First-principles data

At the r2SCAN level, the recoil ejection of Ge from the surface of pristine Si0.5Ge0.5(100) in the p(2×2) asymmetric-dimer configuration (kick along the outward normal to the Ge atom, which has 2 Ge-Ge and 1 Ge-Si bonds to the surface and is outermost, 1.22 nm² cell at 0 K) (remark: Bader's method divides the host's own bonds unreliably) shows a Bader charge on the kicked Ge atom before the kick of 0.06 e, a pre-recoil average Bader net charge of the germanium atoms bonded to it of -0.21 e and a pre-recoil average Bader net charge of the silicon atoms bonded to it of 0.03 e.